First-principles data

Within DFT (PBEsol), rhombohedral GaAl₂B₂P₅ [R3m, rhombohedral] is found to have a volume of 17 Å3/atom.
Within DFT (r2SCAN), hexagonal WAl [P6₃/mmc, hexagonal] is found to have a volume of 15 Å3/atom.